Simulation summary

| crystal | case | theory | remark | energy change from the stoichiometric interface (relative to N2 at 0 K, uncorrected) [eV per N removed] |
|---|---|---|---|---|
| zero-bias junction of w-AlN(0001) with Ti-terminated TiN(111) on both sides | 8 cation planes thick, rock-salt TiN strained to fit the film, abrupt single-domain model, with 1/3 N removed for each outermost cation at its top interface, polarized toward the top interface | spin-polarized r2SCAN+rVV10 on geometries relaxed without spin | not checked against measurements; includes any change in the interface's reconstruction | 4.29 |